DFT results

* HNMe2 adsorbed on bare Mo(110), coverage 0.89 per nm², intact: rev-vdW-DF2 d_min(N_ads-Mo_surf) 2.33 Å